First-principles data

diamond cubic Si (Fd-3m), C on Si's site next to Te on Si's site, charge 0, C3v symmetry by PBEsol at r²SCAN's lattice → C–Si separation averaged over 3 neighbours of the defect's carbon atom (64-site supercell, single-k-point sampling) 1.887 Å